DFT results

1. Sc8P3S4 in C2/m, no. 12: DFT (r2SCAN) optical reflectivity R at 450 nm 27 %, optical reflectivity R at 550 nm 29 %, optical reflectivity R at 633 nm 34 %, optical reflectivity R at 650 nm 36 %
2. NaAuSiH6 in P1: r2SCAN+rVV10 shifted to the HSE06 gap direct-transition absorption onset at α = 1 × 10⁴ cm⁻¹ 4.18 eV, calculated absorption onset relative to the band gap 0.10 eV, direct-transition absorption onset at α = 10 × 10⁴ cm⁻¹ 4.38 eV, 589 nm absorption coefficient due to k-conserving transitions 0.00 per μm, ideal PCE at 0.5 μm absorber thickness (direct transitions only) 0.0 %
3. Tl4CeBi3S8 in R-3m, no. 166: r2SCAN+rVV10 ΔEf -0.80 eV atom⁻¹
4. Ba2Ir3InSn4 in P-4m2: DFT (r2SCAN) hyperbolic bandwidth 0.00 eV, mean imaginary part of the interband dielectric function from 800 to 2500 nm 31
5. Np(BH4)4 in P42/nmc: r2SCAN+rVV10 electron effective mass mn* (density of states) 21 m₀, effective conduction band density of states (300 K) 2.5e+21 cm⁻³, energy offset of the next same-spin conduction band 0.00 eV, energy separation to the opposite-spin conduction band minimum 0.94 eV, density-of-states mass md* for holes 21 m₀, VB effective density of states at 300 K 2.4e+21 cm⁻³
6. Sr2MnHfO6 in C2/m, no. 12: r2SCAN+U conduction-band effective mass along the bc-plane normal 0.57 m₀, conduction-band effective mass along c 0.77 m₀, conduction-band effective mass along b 0.78 m₀
7. LaSF (lanthanum fluoride sulfide) in P63/mmc, no. 194: DFT (r2SCAN) zz component of the S electric-field-gradient tensor in its principal axis system 0.61 ×10²¹ V/m², EFG asymmetry (S) 0.00, magnitude of CQ(S) 1.03 MHz, highest S NQR frequency 0.513 MHz
8. KNaAs3 in Fmmm: r2SCAN+rVV10 magnitude of CQ(Na) 1.36 MHz, highest Na NQR frequency 0.678 MHz